Calculated properties

Within HSE06, the (110) surface of ZrPd2In (P4/mmm) (9.6 Å film) is found to have a density of states N(E) averaged over approximately E_F ± 0.2 eV of 0.443 states/eV per atom.

Within vdW-DF3-opt1, the RuAg(11-20) surface (R-3m, No. 166) (9.5 Å film) is found to have a density of states N(E) averaged over approximately E_F ± 0.2 eV of 1.454 states/eV per atom.

Within HSE06, the (0001) surface of Pd3AuBi2Sb6 (R-3) (11.1 Å film) is found to have a density of states N(E) averaged over approximately E_F ± 0.2 eV of 0.369 states/eV per atom.

the Sn5NiY3(10-10) surface (P-62m, No. 189) (19.9 Å film) was studied in PBEsol, where its density of states N(E) averaged over approximately E_F ± 0.2 eV equals 0.561 states/eV per atom.

Within HISS, the Ti3Sb(101) surface (I4/mcm, No. 140) (11.6 Å film) is found to have a density of states N(E) averaged over approximately E_F ± 0.2 eV of 0.436 states/eV per atom.

Within PBEsol, CrW3B4 (Imm2, No. 44) is found to have a density of states N(E) averaged over approximately E_F ± 0.2 eV of 0.436 states/eV per atom, a VRH shear modulus G of 215.4 GPa, a Hill-averaged Young's modulus of 536.0 GPa, a ν_VRH of 0.244, a longitudinal sound velocity v_l (polycrystalline) of 6.809 km s⁻¹ and a polycrystalline transverse sound velocity of 3.961 km s⁻¹.

A (11-20) thin film of palladium monotelluride (about 10 Å thick) was studied in r²SCAN+rVV10, where its density of states N(E) averaged over approximately E_F ± 0.2 eV equals 0.559 states/eV per atom.

Within HISS, Mo2TaS3Se3 (Cm, No. 8) is found to have a density of states N(E) averaged over approximately E_F ± 0.2 eV of 0.228 states/eV per atom.

Within v2-sregTM, YZrSe3 (P21/m) is found to have a density of states N(E) averaged over approximately E_F ± 0.2 eV of 0.588 states/eV per atom.

Within LDA, a 2D sheet of TaHf2S3Se3 (R3, No. 146) (2 layers) is found to have a density of states N(E) averaged over approximately E_F ± 0.2 eV of 0.428 states/eV per atom.

Within optB88-vdW, a 2D sheet of WTaS2Se2 (Cm, No. 8) (1 layer) is found to have a density of states N(E) averaged over approximately E_F ± 0.2 eV of 0.488 states/eV per atom.

Within HSE06, the (11-20) surface of Ta2NbSiC4 (P3m1) (4.9 Å film) is found to have a density of states N(E) averaged over approximately E_F ± 0.2 eV of 0.163 states/eV per atom.

the Au2VNb2(001) surface (I4/mmm, No. 139) (22.8 Å film) was studied in PBEsol, where its density of states N(E) averaged over approximately E_F ± 0.2 eV equals 0.828 states/eV per atom.

the Au8Rh(001) surface (I4/mmm, No. 139) (6.1 Å film) was studied in HSE06, where its density of states N(E) averaged over approximately E_F ± 0.2 eV equals 0.245 states/eV per atom.

Within PBEsol, the InCo2Nb2(101) surface (P4/mbm, No. 127) (8.4 Å film) is found to have a density of states N(E) averaged over approximately E_F ± 0.2 eV of 0.972 states/eV per atom.

the L21 InCu2Nd(110) surface (4.7 Å film) was studied in PBEsol+SOC, where its density of states N(E) averaged over approximately E_F ± 0.2 eV equals 1.926 states/eV per atom, its largest local spin magnetic moment μ_spin equals 3.235 μ_B and its maximum absolute local orbital moment equals 2.154 μ_B.

the full-Heusler SnNi2Hf(110) surface (11.0 Å film) was studied in r²SCAN+rVV10, where its density of states N(E) averaged over approximately E_F ± 0.2 eV equals 0.685 states/eV per atom.

Within HSE06, K3Sb2 (C2/c, No. 15) is found to have a density of states N(E) averaged over approximately E_F ± 0.2 eV of 0.657 states/eV per atom.

Within r²SCAN+SOC, the Sn2AuLi2(001) surface (I4_1/amd, No. 141) (19.6 Å film) (remark: doubtful) is found to have a density of states N(E) averaged over approximately E_F ± 0.2 eV of 0.345 states/eV per atom.

the Sc2SbTe(11-20) surface (R-3m, No. 166) (4.1 Å film) was studied in HSE06, where its density of states N(E) averaged over approximately E_F ± 0.2 eV equals 0.646 states/eV per atom.

the AlMn3Nb2(10-10) surface (P6_3/mmc, No. 194) (4.2 Å film) was studied in PBEsol, where its density of states N(E) averaged over approximately E_F ± 0.2 eV equals 1.417 states/eV per atom, its spin polarisation near the Fermi level equals -13.16 % and its largest local spin magnetic moment μ_spin equals 3.106 μ_B.

the Sn2Au3Pd4(010) surface (C2/m, No. 12) (8.3 Å film) was studied in HSE06 (remark: doubtful), where its density of states N(E) averaged over approximately E_F ± 0.2 eV equals 0.282 states/eV per atom.

the Bi2Ti(101) surface (I4/mcm, No. 140) (4.5 Å film) was studied in HSE06, where its density of states N(E) averaged over approximately E_F ± 0.2 eV equals 0.415 states/eV per atom.

the americium phosphide(001) surface (Fm-3m, No. 225) (14.0 Å film) was studied in PBEsol (remark: doubtful), where its density of states N(E) averaged over approximately E_F ± 0.2 eV equals 1.524 states/eV per atom.

the Al2IrSc(001) surface (Cmcm, No. 63) (10.5 Å film) was studied in PBEsol, where its density of states N(E) averaged over approximately E_F ± 0.2 eV equals 0.534 states/eV per atom.

The (101) surface of Mg3PtAu2 (P4/mmm) (9.1 Å film) was studied in TASK, where its density of states N(E) averaged over approximately E_F ± 0.2 eV equals 0.296 states/eV per atom.

The (110) surface of HfPd2Au (P4/mmm) (12.1 Å film) was studied in TM, where its density of states N(E) averaged over approximately E_F ± 0.2 eV equals 0.411 states/eV per atom.

Within LDA, the NiCuO2(100) surface (C2/m, No. 12) (12.1 Å film) is found to have a density of states N(E) averaged over approximately E_F ± 0.2 eV of 0.484 states/eV per atom, a spin polarisation near the Fermi level of 10.76 % and a largest local spin magnetic moment μ_spin of 1.080 μ_B.

the AgPdZr(110) surface (I4mm, No. 107) (7.4 Å film) was studied in mBEEF, where its density of states N(E) averaged over approximately E_F ± 0.2 eV equals 0.655 states/eV per atom.

the MoTa3(110) surface (Imma, No. 74) (7.9 Å film) was studied in BEEF-vdW, where its density of states N(E) averaged over approximately E_F ± 0.2 eV equals 1.115 states/eV per atom.

A (100) film of ZrNb2C2 (about 10 Å thick (on the ordered crystal's own axes)) was studied in HISS, where its density of states N(E) averaged over approximately E_F ± 0.2 eV equals 0.290 states/eV per atom.

The (010) surface of Al2AsSb (R-3m) (7.6 Å film) was studied in optB88-vdW, where its density of states N(E) averaged over approximately E_F ± 0.2 eV equals 0.449 states/eV per atom.